Formula & Case & Method & Remark & Result \\
\hline
fcc Cu(111)/N-terminated NaCl-type TiN(111) (15 atomic layers)/fcc Cu(111) stack & bottom layer first, near-coincidence cell with 13, 9 and 13 surface unit cells, strain no more than 1%, twist angles between neighbouring crystals' close-packed directions θ_1 = 14°, θ_2 = 14°, parallel lead orientations (no twin) & r²SCAN & an idealized interface & bottom Cu net Bader charge per unit interface area 4.4 e/nm²; TiN net Bader charge per unit interface area -8.9 e/nm²; upper copper net Bader charge per unit area 4.4 e/nm² \\
the fcc Cu(111) / 7 atomic planes of bcc W(110) / fcc Cu(111) junction & listed from the bottom up, matched at 9:7:9 surface cells, strained by up to 1.7%, each crystal's close-packed rows turned from the last one's by 7° then 7°, the two leads twinned & r²SCAN & an idealized interface & bottom Cu net Bader charge per unit interface area -2.1 e/nm²; net Bader charge of the W normalized to interface area 4.3 e/nm²; upper copper net Bader charge per unit area -2.1 e/nm² \\